First-principles data

When a Cl atom (in Cl2HSi; bonded to Si; one of 2 alike) of reacted SiHCl3 (split into Cl2HSi (on Ge) and Cl (on Si)) on uncovered (100) face of Si0.5Ge0.5, reconstructed into asymmetric dimers with primitive (2×2) periodicity (surface concentration Γ = 0.82 nm⁻²) is calculated with HSE06 ΔSCF on r²SCAN+rVV10 geometries (remark: its lab check passed, but had no case like this; one random arrangement of the alloy; other products may be lower), the EB(Cl 2p3/2) (adsorbate-free surface E_vac = 0, calibrated to one experimental line) is 204.68 eV.

When a Cl atom (in Cl3Si; bonded to Si, and to Zr of the surface; one of 2 alike) of the adsorbed product of the step O-H* + SiCl4 → O-SiCl3* + HCl on hydroxyl-covered monoclinic ZrO2(-111) with a bridging OH density of 4.5 × 10¹⁴ cm⁻² (surface concentration Γ = 0.75 nm⁻²) is calculated with r²SCAN ΔSCF on r²SCAN+rVV10 geometries (remark: its lab check passed, but had no case like this; the product may have lower forms), the EB(Cl 2p3/2) (adsorbate-free surface E_vac = 0, calibrated to one experimental line) is 205.07 eV.

When a Cl atom (bonded to Ti, and to Al of the surface; Cl-Ti 2.66 Å, Cl-surface Al 2.30 Å) of intact adsorbed TiCl4 on amorphous Al2O3 bearing 7.2 fluorine atoms per square nanometer (surface concentration Γ = 0.90 nm⁻²) is calculated with r²SCAN ΔSCF on r²SCAN+rVV10 geometries (remark: its lab check passed, but had no case like this; one small patch, and a learned potential made the glass; the surface is metastable, as it has a lower form; partly dissociated, with a bond stretched by over 18%; a bond of the surface opens), the EB(Cl 2p3/2) (adsorbate-free surface E_vac = 0, calibrated to one experimental line) is 206.06 eV.

We ran r²SCAN ΔSCF on r²SCAN+rVV10 geometries on a Cl atom (bonded to 3 Ru of the surface) of adsorbed atomic Cl on clean Ru(0001) (surface concentration Γ = 0.99 nm⁻²) and found that its EB(Cl 2p3/2) (EF = 0, calibrated to one experimental line) is 198.85 eV.

We ran r²SCAN ΔSCF on r²SCAN+rVV10 geometries on a Cl atom (in Cl3Ta; bonded to Ta; accepting an H bond from O; Cl-Ta 2.33 Å; one of 2 alike) of the adsorbed product of the step O-H* + O-TaCl4* → (O)2TaCl3* + HCl (earlier: TaCl5 binds at O-H and loses Cl as HCl) on OH-terminated amorphous SiO2 (4.1 OH nm⁻²) (surface concentration Γ = 0.69 nm⁻²) (remark: its lab check passed, but had no case like this; one small patch, and a learned potential made the glass; the surface is metastable, as it has a lower form; the product may have lower forms) and found that its EB(Cl 2p3/2) (adsorbate-free surface E_vac = 0, calibrated to one experimental line) is 205.50 eV.

We ran r²SCAN ΔSCF on r²SCAN+rVV10 geometries on a Cl atom (bonded to Sn, and to Si of the surface; one of 2 alike) of intact adsorbed SnCl4 on bare, unpassivated NiSi(010) (space group No. 62, Pnma setting, b shortest) (surface concentration Γ = 0.89 nm⁻²) (remark: its lab check passed, but had no case like this; the thin slab distorts; the surface is metastable, as it has a lower form; partly dissociated, with a bond stretched by over 18%; at best metastable, as a reacted form is lower) and found that its EB(Cl 2p3/2) (EF = 0, calibrated to one experimental line) is 199.04 eV.

We ran RPBE ΔSCF on r²SCAN+rVV10 geometries on a Cl atom (in Cl4W; bonded to W; one of 2 alike) of reacted WCl6 (split into Cl4W (on Al and Ru) and 2 × Cl (on Al and Ru)) on pristine RuAl (110) facet (surface concentration Γ = 1.00 nm⁻²) (remark: its lab check passed, but had no case like this; other products may be lower) and found that its EB(Cl 2p3/2) (EF = 0, calibrated to one experimental line) is 198.68 eV.

We ran r²SCAN ΔSCF on r²SCAN+rVV10 geometries on a Cl atom (bonded to 3 Mo of the surface) of reacted SiMe3Cl (split into C3H9Si (on Mo) and Cl (on Mo)) on clean Mo(110) (surface concentration Γ = 0.89 nm⁻²) (remark: its lab check passed, but had no case like this; other products may be lower) and found that its EB(Cl 2p3/2) (EF = 0, calibrated to one experimental line) is 199.43 eV.

We ran r²SCAN ΔSCF on r²SCAN+rVV10 geometries on a Cl atom (in Cl2MoO2; bonded to Mo, and to Al of the surface) of reacted MoO2Cl2 (split into ClMo (on Al), 2 × O (on Al) and Cl (on Al)) on clean Al(111) (surface concentration Γ = 0.91 nm⁻²) (remark: its lab check passed, but had no case like this; other products may be lower) and found that its EB(Cl 2p3/2) (EF = 0, calibrated to one experimental line) is 198.85 eV.

We ran HSE06 ΔSCF on r²SCAN+rVV10 geometries on a surface Cl atom (bonded to Si of the adsorbate; 3.6 Å above the adsorbate-free surface's top heavy atom) beside reacted Si2H6 (split into ClH3Si (with Cl from the slab, with no bond to the surface) and SiH3 (on Si)) on chlorine-passivated Si(100)-2×1 surface with a single Cl on every dimer atom (surface concentration Γ = 0.85 nm⁻²) (remark: its lab check passed, but had no case like this; other products may be lower) and found that its EB(Cl 2p3/2) (adsorbate-free surface E_vac = 0, calibrated to one experimental line) is 205.17 eV.

We ran HSE06 ΔSCF on r²SCAN+rVV10 geometries on a Cl atom (bonded to Mo, and to Zn of the surface; Cl-Mo 2.69 Å, Cl-surface Zn 2.34 Å) of intact adsorbed MoO2Cl2 on hydroxyl-terminated wurtzite ZnO(0001) with bridging OH at a surface density of 5.6 nm⁻² (surface concentration Γ = 0.92 nm⁻²) (remark: its lab check passed, but had no case like this; the slab has an unscreened polarization field; partly dissociated, with a bond stretched by over 18%; the slab's own field lowers the top's lines by roughly 0.2 eV against the substrate's; a bond of the surface opens) and found that its EB(Cl 2p3/2) (adsorbate-free surface E_vac = 0, calibrated to one experimental line) is 201.94 eV.

When a Cl atom (bonded to Ni and 2 Al of the surface; one of 2 alike) of reacted Cl2 (split into 2 × Cl (on Al and Ni)) on pristine NiAl (110) facet (surface concentration Γ = 1.08 nm⁻²) is calculated with RPBE ΔSCF on r²SCAN+rVV10 geometries (remark: its lab check passed, but had no case like this; other products may be lower), the EB(Cl 2p3/2) (EF = 0, calibrated to one experimental line) is 198.78 eV.